[r²SCAN+rVV10] hexafluorobutadiene adsorbed on 4H-SiC(0001), with one OH on each top Si atom, coverage 1.02 per nm², intact (remark: an idealized termination): shortest non-bonded adsorbate F to surface H distance = 2.31 angstrom
[r²SCAN+rVV10] ReF6 adsorbed on α-cristobalite SiO2(101) with 4.9 single silanols per nm², coverage 0.61 per nm², intact: shortest non-bonded adsorbate F to surface H distance = 2.26 angstrom, largest Δr(Re–F) upon adsorption = 0.020 angstrom
[r²SCAN+rVV10] C2F6 adsorbed on hydroxylated α-Al2O3(0001), with 15.3 bridging OH per nm², coverage 0.73 per nm², intact: shortest non-bonded adsorbate F to surface H distance = 2.31 angstrom, largest Δr(C–F) upon adsorption = -0.003 angstrom, largest C-C bond length change upon adsorption = 0.001 angstrom
[r²SCAN+rVV10] CF4 on amorphous Si3N4 (4.3 NH2 and 4.3 NH per nm²), non-dissociative adsorption, θ = 0.86 nm⁻² (remark: one small patch, and a learned potential made the glass; the surface is metastable, as it has a lower form): shortest non-bonded adsorbate F to surface H distance = 2.39 angstrom, largest Δr(C–F) upon adsorption = -0.010 angstrom
[r²SCAN+rVV10] octafluorocyclobutane adsorbed on TiN(111), with a full layer of NH in the places of the next N, non-dissociative adsorption, θ = 1.08 nm⁻² (remark: an idealized termination): shortest non-bonded adsorbate F to surface H distance = 2.43 angstrom